Simulation summary

Within r²SCAN+rVV10 and r²SCAN, monoclinic CdZnTe2 [Cm] (remark: signs depend on the cell's orientation) is found to have a piezoelectric tensor component e11 of 0.02 C/m², a piezoelectric tensor component e12 of 0.05 C/m², a piezoelectric tensor component e13 of 0.03 C/m², a piezoelectric tensor component e15 of -0.04 C/m², a piezoelectric tensor component e24 of 0.03 C/m² and a piezoelectric tensor component e26 of 0.04 C/m².
Within DFT-r2SCAN, orthorhombic Na2S5 [Pnma] is found to have a wavenumber of the most intense infrared band of 174 1/cm, an absolute infrared intensity of the most intense band of 88.0 km/mol, a sum of IR intensities of 700 km/mol and a highest infrared-active longitudinal optical mode frequency of 497 1/cm.
Within DFT-r2SCAN, Mn5Si3-type Y5Si3 (at 600 K) (remark: metallic, and in good metals electrons carry most of the heat; by r2SCAN, their part is 5.5 W/(m K) at 300 K; the lattice part leaves out scattering by electrons, so may be too high) is found to have a κL,a of 2.1 W m-1 K-1, a lattice thermal conductivity along [010] of 2.1 W m-1 K-1 and a lattice part of the thermal conductivity along c of 1.6 W m-1 K-1.
Holes in tetragonal BaSrCu2S2F2 [P4mm] was studied in HSE06 with spin–orbit coupling, where its Seebeck coefficient at 300 K and a carrier concentration of 1e+18 cm⁻³ equals 642 μV K⁻¹, its Seebeck coefficient at 300 K and a carrier concentration of 1e+19 cm⁻³ equals 444 μV K⁻¹, its Seebeck coefficient at 300 K and a carrier concentration of 1e+20 cm⁻³ equals 246 μV K⁻¹ and its Seebeck coefficient at 300 K and a carrier concentration of 1e+21 cm⁻³ equals 64 μV K⁻¹.
Sr3Y2Ge3O12 garnet was studied in DFT-r2SCAN, where its Fröhlich α (electrons) equals 2.05, its binding energy of the electron polaron equals 128 meV, its conduction-band polaron mass equals 0.63 m₀ and its mean LO phonon frequency ωLO equals 61 meV.
Within r²SCAN with spin–orbit coupling, orthorhombic BaLaAuSeS2 [Cmcm] is found to have an intrinsic electrical conductivity in the a direction divided by the relaxation time at 900 K of 6.3e-05 ×10¹⁸ per Ω m s, an intrinsic electrical conductivity in the b direction divided by the relaxation time at 900 K of 1.5e-05 ×10¹⁸ per Ω m s and a c-axis electrical conductivity per relaxation time σ/τ of the undoped material at 900 K of 2.8e-05 ×10¹⁸ per Ω m s.
Within r²SCAN with spin–orbit coupling, holes in hexagonal WO3 [P6/mmm] (remark: The undoped crystal's own electrons and holes change the coefficient by 10 μV/K or more up to 10¹⁸ per cm³ at 600 K and up to 10¹⁹ at 900 K, and the second set's often at heavier doping and lower temperature too. Those values, of which some even have their sign reversed, hang on the gap, and on giving electrons and holes the same relaxation time. r2SCAN usually makes a gap too narrow. HSE06 gives these bands a gap of 1.68 eV) is found to have a Seebeck coefficient at 600 K and a carrier concentration of 1e+18 cm⁻³ of 772 μV K⁻¹, a Seebeck coefficient at 600 K and a carrier concentration of 1e+19 cm⁻³ of 586 μV K⁻¹, a Seebeck coefficient at 600 K and a carrier concentration of 1e+20 cm⁻³ of 388 μV K⁻¹ and a Seebeck coefficient at 600 K and a carrier concentration of 1e+21 cm⁻³ of 190 μV K⁻¹.
Electrons in Mg2SiO4 [P-3m1] was studied in r²SCAN with spin–orbit coupling, where its Seebeck coefficient at 600 K and a carrier concentration of 1e+18 cm⁻³ equals -472 μV K⁻¹, its Seebeck coefficient at 600 K and a carrier concentration of 1e+19 cm⁻³ equals -278 μV K⁻¹ and its Seebeck coefficient at 600 K and a carrier concentration of 1e+20 cm⁻³ equals -110 μV K⁻¹.